compound & space group & system & theory & remark & result \\
\hline
Zn(C$_2$H$_5$)$_2$ adsorbate on Mo(110) precovered with acetylacetonate (acac) at an areal density of 2.3 nm⁻² & - & 1.75 nm² cell, acac: acetylacetonate & rev-vdW-DF2 & it may split as it lands; the layer has a lower arrangement that the search missed & q$_{ads}$ (Bader) -0.37 e; work function change upon adsorption, ΔΦ -0.03 eV; highest harmonic wavenumber of the adsorbate 3003 1/cm \\
a-SiO$_2$ with F at an areal density of 4.1 × 10¹⁴ cm⁻² & - & etch step (*O)SiF3 + ClF3(g) → *OClF2 + SiF4(g) (ClF3 breaking the last Si-O back bond; once the site has reacted with 2 HF), reacting Si initially has nearest neighbors F at 1.56, 1.57 and 1.57 Å and O at 1.60 Å and loses its bond to the one at 1.60 Å, 1.45 nm² cell & rev-vdW-DF2//r²SCAN+rVV10 & r2SCAN+rVV10 missed its lab check on barriers; a lower path may exist; one patch of a glass that a learned potential made; one site of one small amorphous model; the surface is metastable, as it has a lower form & E$_{act}$ (adsorbed reactants → TS) 1.25 eV; saddle-point energy relative to the separated-reactant asymptote 0.79 eV; transition-state energy relative to the adsorbed products 0.75 eV \\
amorphous indium zinc oxide with an atomic In:Zn ratio of 2:1 & - & O atom (bonded to 4 In; 3.54 Å from the defect) at an O vacancy (charge 0; the missing O was bonded to 4 In; nearest metals In at 1.7 Å, In at 2.4 Å, In at 2.5 Å, In at 2.8 Å and Zn at 3.7 Å) & r²SCAN & not checked against measurements; a learned potential made the glass; includes a lasting rearrangement of the glass; with the core hole its sign may differ & initial-state O 1s core-level binding energy shift relative to the O average in the defect-free film 0.50 eV; ΔE$_B$(O 1s, initial state) with respect to the same site in the defect-free cell 0.19 eV \\
interstitial H near the interface of SiO2 on relaxed Si0.25Ge0.75(001) & - & 1.2 Å into the amorphous SiO2 from interface 2, bonded to 1 Ge at charge +1, bonded to 1 Si at charge -1 & HISS & one site in one model; a metastable level in HSE06; its rebonding leaves an atom further out short of a bond; its depth differs with its charge; the same calculation in HSE06 missed its lab check & Fermi level position above the Si$_{0.25}$Ge$_{0.75}$ VBM where the stable charge state changes between 0 and -1 0.31 eV \\
3C-SiC & F-43m & Mo on Si's site, 3C polytype, charge 0, spin 1, about Td symmetry, nucleus: Si with 4 C at 1.88 to 1.89 Å, 6.17 Å from the atom with the most spin, mean of 12 alike & r²SCAN on HSE06 geometries & the isotropic part lacks core polarization & ²⁹Si isotropic hyperfine coupling constant -1.12 MHz; ²⁹Si anisotropic hyperfine parameter b (with A∥ = a + 2b) -0.08 MHz \\
silicon (amorphous, hydrogenated, 10 at.% H, cell formula H$_{12}$Si$_{108}$) & - & one Xe atom & rev-vdW-DF2 on r²SCAN+rVV10 geometries & not checked against measurements; a learned potential made the glass; in some cells what the saddle joins is unconfirmed, or the barrier is only a lower bound for its path, or another electronic state may be lower, or a lower path may be missing, or one of the path's saddles is unconfirmed, so the barrier may be too low & median permeation activation energy E$_P$ (5 cells, maximum along the most favorable pathway through the glass, measured from the free gas) 5.71 eV; median diffusion activation energy E$_D$ (5 cells, maximum along the most favourable pathway through the glass, measured from the most stable site) 5.55 eV \\
reaction Ru(C6H6)(chd)* + O* → Ru(C6H6)* + cyclo[CH(O)CH2CH2CHCHCH]* on Ru(10-15) precovered with 5.9 O per nm² & - & 1.69 nm² cell, chd: 1,3-cyclohexadiene & harmonic transition-state theory on r²SCAN+rVV10//rev-vdW-DF2 & the same calculation in rev-vdW-DF2 missed its lab check on clean surfaces' barriers; the layer rearranges into a higher form than its reference, and a lower one may exist; an adsorbate's ring lies on the surface, and has nearly left its metal; the barrier may be far too high, as the path may not begin at the reactant's lowest pose; the search may have missed a lower arrangement of the layer; the barrier may be too low, as DFT didn't follow the whole path; a lower path may have been missed; DFT didn't follow the whole path; may be too fast, as any rise to the separated fragments isn't counted & log10(k$_f$/s⁻¹) at 200 °C, per site at unit coverages -8.3; log10(k$_f$/s⁻¹) at 300 °C, per site at unit coverages -4.7; log10(k$_f$/s⁻¹) at 400 °C, per site at unit coverages -2.1 \\
monoclinic hafnium oxide & - & point defect Ir$_\text{i}$, charge 0, spin 1/2, about C1 symmetry, nucleus: Hf with 7 O at 2.11 to 2.25 Å and 1 Ir at 2.51 Å, 2.51 Å from the atom with the most spin & HSE06 & hardly checked against measurements for such a metal; this charge is never the stable one; the isotropic part lacks core polarization & ¹⁷⁷Hf principal hyperfine coupling constant (smallest in magnitude) -11.3 MHz; intermediate-magnitude principal value of the ¹⁷⁷Hf hyperfine tensor -11.5 MHz; ¹⁷⁷Hf HFC principal value A$_{ii}$ (greatest in magnitude) -13.9 MHz \\
rutile tin dioxide & P4$_2$/mnm & point defect Mo$_\text{Sn}$, charge 0, spin 1, about C2h symmetry, nucleus: Sn with 6 O at 2.06 to 2.09 Å, 3.72 Å from the atom with the most spin, mean of 4 alike & PBEsol on HSE06 geometries & not a gapped ground state in this method & spin-up minus spin-down electron count in the atom's Voronoi cell 0.008 electrons \\
a-InGaZnO (In:Ga:Zn = 2:1:3) & - & In atom (bonded to 5 O; 2.96 Å from the defect) at an O vacancy holding one H (charge +1; as H on metal; the missing O was bonded to 1 In, 1 Ga and 1 Zn; nearest metals Zn at 1.9 Å, In at 2.2 Å, In at 3.0 Å, Zn at 3.1 Å and Zn at 3.1 Å) & r²SCAN & not checked against measurements; a learned potential made the glass; includes a lasting rearrangement of the glass; without the cell's charged background, about 0.2 eV higher per unit of positive charge; with the core hole its sign may differ & initial-state In 1s core-level binding energy shift relative to the In average in the defect-free film 0.09 eV; ΔE$_B$(In 1s, initial state) with respect to the same site in the defect-free cell 0.06 eV \\
a-InGaZnO$_4$ (6.9 OH/nm²) & - & band of the Mo-O stretch of O bonded to Ga and Mo (mixed with the Ga-O stretch of O bonded to Ga and Mo; bend of OH bonded to two Zn; one mode per cell) at the reacting site before the step O-MoO2Cl* + H2O → O-MoO2(OH)* + HCl (earlier: MoO2Cl2 binds at O-H and loses Cl as HCl), cell covering 1.2 square nanometres & rev-vdW-DF2 & not checked against measurements; one small patch, and a learned potential made the glass & IR band intensity per simulation cell (electric field along the surface normal) 7.9 km/mol \\
an O vacancy in amorphous Sn-Zn oxide (Sn:Zn = 1:2) & - & mean over sites & HISS & a learned potential made the glass; not checked against measurements; some of its traps are shallow in r2SCAN, and may ionise in a larger cell & E$_{CBM}$ - E(0/2+) 0.30 eV; (+2/0) charge transition level below the conduction band minimum, after any downhill hop in each charge state 0.22 eV; depth of the +2/0 charge-transition level below the conduction-band minimum, same site for both charge states 0.49 eV \\
TaN (tantalum nitride) & P-6m2 & (10-10) cleavage through a layer of substitutional F on N sites, WC-type structure, 2.95 F per nm² or 1 per 4 primitive surface cells, neutral cell, cleaved between planes 1.70 Å apart, N-terminated on one side and Ta-terminated on the other & RPBE on rescaled r²SCAN geometries & not checked against measurements; may be of another magnetic state & change in rigid work of separation per F atom relative to the pure crystal -5.19 eV; σ$_{max}$ of the rigid traction–separation curve (estimated at the r²SCAN peak position) 39.7 GPa; relative change in peak traction compared with the pure crystal, estimated at the r2SCAN peak opening -28.3 % \\
amorphous indium zinc oxide with an atomic In:Zn ratio of 1:1 & - & Zn atom (bonded to 5 O at 1.96 to 2.20 Å), quenched, defect-free, sample ID 5 & HSE06 on r²SCAN geometries & such values missed their lab check; a learned potential made the glass & ⁶⁷Zn NQCC (C_Q) -15.7 MHz \\
Si$_{0.5}$Ge$_{0.5}$(100)-(2×1):H with one H per dimer atom & - & Si atom (in Cl5Si2; bonded to 3 Cl and Si) of the adsorbed product of the step Si-H* + Si2Cl6 → Si-Si(SiCl3)Cl2* + HCl (SiCl3 = trichlorosilyl), adsorbate coverage of 0.82 per nm² & HSE06 ΔSCF on r²SCAN+rVV10 geometries & its lab check passed, but had no case like this; one random arrangement of the alloy; the product may have lower forms & Si 2p3/2 BE (vs. E$_{vac}$ of the adsorbate-free surface, one-point calibration to experiment) 107.53 eV; XPS chemical shift of Si 2p3/2 from the substrate component 3.53 eV \\
gaseous ZnEtF & - & name: ethylfluorozinc & binary-encounter-Bethe (BEB) theory on G0W0 levels//ωB97X-D3(BJ) & not checked against measurements & Maxwellian-averaged ionization rate coefficient at an electron temperature of 2 eV 1.3e-16 m³/s; Maxwellian-averaged ionization rate coefficient at an electron temperature of 3 eV 1.3e-15 m³/s; Maxwellian-averaged ionization rate coefficient at an electron temperature of 5 eV 9.8e-15 m³/s; Maxwellian-averaged ionization rate coefficient at an electron temperature of 10 eV 5.8e-14 m³/s \\
ordered Hf$_{0.5}$Zr$_{0.5}$O$_2$ & Pc & point defect La$_\text{Zr}$, M$_{tot}$ = 3 μ_B at q = +2, M$_{tot}$ = 2 μ_B at q = +1 & r²SCAN & the same atoms are lower as another defect; the spin is unsure; one charge would lose its carrier to a band; such values missed their lab check & effective harmonic phonon energy of the q = +2 potential energy curve in the +2/+1 configuration coordinate diagram 23 meV; relaxation energy in charge state +1, from the equilibrium geometry of charge state +2 0.85 eV; S$_{HR}$ in charge state +1, from the geometry of charge state +2 22; effective harmonic phonon energy of the q = +1 potential energy curve in the +2/+1 configuration coordinate diagram 30 meV; emission linewidth at 0 K for electron capture by the +2 charge state 0.39 eV \\
isolated W adatom on Ta(110) with 25% Ni in the top layer & - & - & RPBE & the same calculation in r2SCAN+rVV10 missed its lab check on metal adatoms; the adatom is metastable, as it's lower once it enters or rearranges the surface; the added element's arrangement is assumed & E$_{ad}$, free-atom reference (negative for exothermic adsorption) -6.039 eV \\
reactant complex of the gas-phase protolysis MoO2(acac)2 + N2H4 → MoO2(NH2NH)(acac) + Hacac & - & singlet; Hacac: acetylacetone (enol), acac: acetylacetonate & r²SCAN-D4//ωB97X-D3(BJ) & not checked against measurements & 298 K enthalpy referenced to the isolated reactants -34.6 kJ/mol \\
the reaction CH3C* → CH3* + C* on Co/Si-terminated CoSi2(110) & - & - & harmonic transition-state theory on rev-vdW-DF2 & this method missed its lab check on barriers & log10 of the rate constant of the forward reaction in s⁻¹ at 200 °C -7.9; log10 of the rate constant of the forward reaction in s⁻¹ at 300 °C -4.2; log10 of the rate constant of the forward reaction in s⁻¹ at 400 °C -1.7; log10 of the reverse reaction rate per site in s⁻¹ at unit coverages and 300 °C 2.5 \\
OH-terminated amorphous Ta$_2$O$_5$ (4.7 OH nm⁻²) & - & Al atom (in AlCl; bonded to Cl, and to 3 O of the surface) of the adsorbed product of the step O-H* + O-AlMeCl* → (O)2AlCl* + CH4 (earlier: AlMe2Cl monomer binds at O-H and loses Me as CH4), adsorbate coverage of 0.79 per nm² & r²SCAN ΔSCF on r²SCAN+rVV10 geometries & not checked against measurements; one small patch, and a learned potential made the glass; the surface is metastable, as it has a lower form; the product may have lower forms & shift in Al 2p3/2 binding energy from that of Al bonded to 2 C and Cl in gas-phase dimethylaluminum chloride (DMAC) -1.19 eV; ΔE$_i$ of the Al 2p3/2 level w.r.t. Al bonded to 2 C and Cl in gaseous AlMe2Cl 0.03 eV; Al 2p3/2 CLS final-state contribution (ref. Al bonded to 2 C and Cl, gaseous AlMe2Cl) -1.22 eV \\
amorphous indium zinc oxide with an atomic In:Zn ratio of 1:3 & - & O atom (bonded to 1 In and 3 Zn; 3.82 Å from the defect) at interstitial H (charge -1; as a hydroxyl; nearest metals Zn at 2.4 Å, Zn at 2.4 Å, Zn at 2.7 Å, Zn at 2.8 Å and Zn at 2.9 Å) & LAK on r²SCAN geometries & such values missed their lab check; a learned potential made the glass; it may ionize in a larger cell; metals trap two of the electrons, and in HSE06 such forms are almost never as stable as charge +1; includes a lasting rearrangement of the glass & NQCC C_Q for ¹⁷O 2.50 MHz \\
gaseous Ge(Me-amd)2 & - & name: bis(N,N'-dimethylacetamidinato)germanium & r²SCAN-D4//ωB97X-D3(BJ) & not checked against measurements; the ion is at best metastable & AEA (anion rearranges) -0.66 eV; VDE of the rearranged anion 0.51 eV \\
the reaction Hf(CH3)2(Cp)* → Hf(CH3)2* + (Cp)* on Si-terminated HfSi(210) (axes b < c < a) & - & - & rev-vdW-DF2 & this method missed its lab check; DFT didn't follow the whole path & forward barrier E$_a$,fwd, referenced to the adsorbed reactant 1.41 eV \\